Formula & Symmetry & Functional & ⟨d⟩ from the Li site to its 14 NNs [Å] \\
\hline
LiH2N & Cm, #8 & hybrid DFT (HSE06) & 2.454 \\